DFT results

SnSi2Ge3 in P3m1, No. 156; r2SCAN; lowest optical phonon frequency at Γ (imaginary shown as negative) 53.63 cm⁻¹
cobalt nickel silicide (Co3NiSi8) in R-3m, No. 166, biaxially strained by -2% in the (0001) plane; PBEsol; out-of-plane strain normal to (0001) 1.613 %